DFT results

Within DFT (r2SCAN), the (01-11) surface of wurtsalt ZnZrN2 (space group P3m1) (remark: may be polar) is found to have a surface energy σ of 1.62 J m-2.
The (10-1) surface of InGaS3 (space group Cc) was studied in r2SCAN+rVV10, where its surface energy σ equals 0.60 J m-2.
Within DFT (r2SCAN), a CoSmSi$_{2}$(150) slab (space group Cmcm, No. 63) (without spin polarization) is found to have a surface energy σ of 1.58 J m-2.
Within DFT (r2SCAN), a PtZr$_{4}$Si$_{4}$(110) slab (space group P2$_{1}$/c, No. 14) is found to have a surface energy σ of 1.50 J m-2.
Within DFT (r2SCAN), the (1-20) surface of Ba6Bi2O11 (space group P1) is found to have a surface energy σ of 0.80 J m-2.
Within DFT (r2SCAN), a GaCaBr$_{3}$(01$\bar{1}$2) slab (space group R$\bar{3}$c, No. 167) is found to have a surface energy σ of 0.11 J m-2.
Within r2SCAN+U, a Fe$_{8}$Zn$_{3}$CaO$_{16}$(010) slab (space group C2, No. 5) is found to have a surface energy σ of 1.10 J m-2.
a MoC(015) slab (space group Amm2, No. 38) was studied in DFT (r2SCAN), where its surface energy σ equals 3.49 J m-2.
The (010) surface of Ca2HfRuO6 (space group Cc) was studied in DFT (r2SCAN), where its surface energy σ equals 1.42 J m-2.
Within DFT (r2SCAN), a WBa$_{3}$O$_{6}$(311) slab (space group Fm$\bar{3}$m, No. 225) is found to have a surface energy σ of 0.41 J m-2.
The (100) surface of Ca4Y2Mn3Al9 (space group C2/m) was studied in DFT (r2SCAN), where its surface energy σ equals 1.15 J m-2.
The (112) surface of LiZnAsSe4 (space group I-4) was studied in DFT (r2SCAN), where its surface energy σ equals 0.29 J m-2.
a BiNaO$_{2}$(110) slab (space group C2/c, No. 15) was studied in DFT (r2SCAN), where its surface energy σ equals 0.37 J m-2.
an Y$_{13}$Gd$_{3}$O$_{24}$(11$\bar{3}$) slab (space group P1, No. 1) was studied in DFT (r2SCAN), where its surface energy σ equals 1.07 J m-2.
Within r2SCAN+rVV10, a CdSrCs$_{2}$I$_{6}$(211) slab (space group I4/m, No. 87) is found to have a surface energy σ of 0.24 J m-2.
a W$_{2}$Cr$_{2}$InO$_{3}$F$_{9}$(10$\bar{1}$1) slab (space group R32, No. 155) was studied in r2SCAN+U (remark: may be polar), where its surface energy σ equals 1.03 J m-2.
Within DFT-PBEsol, a TaTiB$_{2}$N(0001) slab (space group P3m1, No. 156) is found to have a surface energy σ of 3.28 J m-2.
an Al$_{2}$NiTc$_{2}$Cr$_{4}$B$_{6}$(131) slab (space group Cmmm, No. 65) (without spin polarization) was studied in DFT-PBEsol, where its surface energy σ equals 2.58 J m-2.
a Fe$_{13}$Si$_{2}$(032) slab (space group P$\bar{1}$, No. 2) was studied in DFT (r2SCAN), where its surface energy σ equals 2.37 J m-2.
Within DFT (r2SCAN), the (001) surface of BeCN2 (space group P21/c) is found to have a surface energy σ of 0.25 J m-2.
a CoMn$_{11}$Ge$_{4}$(001) slab (space group Pmm2, No. 25) was studied in DFT (r2SCAN), where its surface energy σ equals 1.24 J m-2.
a SnSrN$_{2}$(11$\bar{2}$3) slab (space group R$\bar{3}$m, No. 166) was studied in DFT (r2SCAN), where its surface energy σ equals 0.88 J m-2.
The (10-14) surface of LiLaSe2 (space group R-3m) was studied in DFT (r2SCAN), where its surface energy σ equals 0.39 J m-2.
a Co$_{2}$Ni$_{2}$LaCa$_{3}$N$_{4}$(111) slab (space group P$\bar{4}$, No. 81) was studied in DFT (r2SCAN), where its surface energy σ equals 1.35 J m-2.